crystal & symmetry & case & functional & remark & formation energy E_f [eV] \\
\hline
BaIn₄Sb₂ & No. 12 & neutral native antimony interstitial (Sbᵢ), 28-site supercell, all Δμ = 0 relative to the elemental phases & BEEF-vdW & doubtful: it includes the strain energy of another functional's geometry & 1.34 \\
Hf5AlSn2 & C2/c & neutral Al vacancy, 32-atom cell, from the pure elements & r2SCAN+SOC & doubtful: it includes the strain energy of another functional's geometry & 3.89 \\
CuRhF6 & R-3 & neutral Rh-on-Cu antisite, 32-atom cell, from the pure elements & r2SCAN-L & doubtful: it includes the strain energy of another functional's geometry & -0.36 \\
ordered Ta₀.₄₃₇₅Nb₀.₅₆₂₅ & No. 221 & neutral vacancy on the tantalum sublattice (V_Ta) (site 2 of 3), supercell size: 32 atoms, chemical potential limit: Nb-rich & OFR2 & doubtful: it includes the strain energy of another functional's geometry & 2.59 \\